Calculated properties

1. triclinic NaCrF3: r2SCAN+U (remark: the magnetic order is undecided) net magnetic moment 0.80 μB/atom